Computed values

Q: What does DFT-PBEsol give for In2Cu4TiZr (P4/mmm, #123)?
A: The ΔHf is -0.21 eV atom⁻¹.

Task: estimate the rVV10 result for ZrPtSTeSe2 (Cm).
Answer: ΔHf -0.75 eV atom⁻¹